Computed values

PBEsol run on β-Si3N4(0001) with 6.0 NH2/nm² and 6.0 NH/nm², band of the symmetric N-H stretch of weakly hydrogen-bonded NH2 bonded to Si (one mode per cell) at the reacting site after the step N-H* + SiMe3Cl → N-SiMe3* + HCl, supercell cross-section 1.5 nm² (remark: such values missed their lab check in r2SCAN+rVV10; the product may have lower forms) finished: ω_harm = 3377 cm-1
PBEsol at r2SCAN's lattice run on Si, oxygen-gold pair (O_i–Au_Si), charge +1, Cs symmetry, local vibrational mode: the 2nd highest of 2, mostly of atoms other than the defect's O finished: harmonic frequency calculated in the 64-atom host supercell with one k-point = 576 cm-1
r2SCAN+rVV10 run on SiO2 (amorphous, surface OH: 4.1 nm⁻²), band of the C-C stretch of CH bonded to two C (mixed with the bend of CH bonded to two C; the 2nd highest in wavenumber of 4 such; one mode per cell) at the reacting site after the step O-H* + SiPh(OMe)3 → O-SiPh(OMe)2* + MeOH, supercell cross-section 1.5 nm² (remark: such values missed their lab check in r2SCAN+rVV10; one small patch, and a learned potential made the glass; the product may have lower forms) finished: ω_harm = 1363 cm-1
PBEsol run on Si0.25Ge0.75(001)(2×1) with chemisorbed H on all spectator sites, band of the Si-Ge stretch of GeH3 bonded to Si (mixed with the motion of the slab's own bonds; 2 modes per cell) at the reacting site after the step Ge2H6(g) → GeH3* + GeH3* (at the two atoms of one dimer (bare Si and bare Si)), supercell cross-section 2.5 nm² (remark: the product may have lower forms) finished: harmonic vibrational frequency (intensity-weighted average) = 402 cm-1
rev-vdW-DF2 run on 4H-SiC(0001) with one Si–H bond at every outermost Si atom, band of the Si-H stretch of SiH bonded to three C (4 modes per cell) at the reacting site after the step Si-H* + MoO2Cl2 → Si-MoO2Cl* + HCl, supercell cross-section 1.0 nm² (remark: the product may have lower forms) finished: harmonic vibrational frequency (intensity-weighted average) = 2149 cm-1
HSE06 at r2SCAN's lattice run on monoclinic HfO2 (P2_1/c), hydrogen-sulfur pair (H_i–S_O), charge -1, at a 3-fold site of O, C1 symmetry, local vibrational mode: the highest of 3 finished: harmonic vibrational wavenumber = 1614 cm-1
PBEsol run on dimerized Ge(100) slab (2×1 reconstruction, one terminal H per dimer atom), band of the antisymmetric deformation of CH3 bonded to N (12 modes per cell) at the reacting site after the step Ge-H* + Hf(NMe2)4 → Ge-Hf(NMe2)3* + HNMe2, supercell cross-section 1.3 nm² (remark: the product may have lower forms) finished: harmonic vibrational frequency (intensity-weighted average) = 1406 cm-1
r2SCAN run on hafnon (HfSiO4), hydrogen-fluorine pair (H_i–F_O), charge 0, C1 symmetry, local vibrational mode: the highest of 4, mainly a stretch of Si-H finished: harmonic vibrational wavenumber = 2357 cm-1, harmonic frequency calculated in the 96-atom host supercell with one k-point = 2366 cm-1, harmonic frequency with the defect's H replaced by D = 1695 cm-1, wavenumber ν̃ in the harmonic approximation (Si-30 replacing one Si-28 atom 1.45 Å away from the defect's H) = 2354 cm-1